Computed values

ωB97M-V//ωB97X-D3(BJ) run on dissociative electron attachment to gas-phase NCl2Br giving NCl2⁻ (a weakly bound complex of fragments) + Br (remark: not checked against measurements) finished: thermochemical threshold at 0 K = -1.14 eV
B2GP-PLYP-D3(BJ)//ωB97X-D3(BJ) run on gas-phase ion-pair dissociation e⁻ + SeO2Br2 → SeO2Br⁺ (rearranged) + Br⁻ + e⁻ (remark: not checked against measurements) finished: thermochemical threshold at 0 K = 7.17 eV
B2GP-PLYP-D3(BJ)//ωB97X-D3(BJ) run on IrCl2⁺ formation from gas-phase IrOCl2 (e⁻ + IrOCl2 → IrCl2⁺ + O + 2e⁻) (remark: not checked against measurements) finished: thermochemical threshold at 0 K = 14.47 eV
ωB97M-V//ωB97X-D3(BJ) run on gas-phase dissociative electron attachment e⁻ + IrCp(CO)(PMe3) → Ir(CO)(PMe3)⁻ + Cp (remark: not checked against measurements) finished: thermochemical threshold at 0 K = 3.38 eV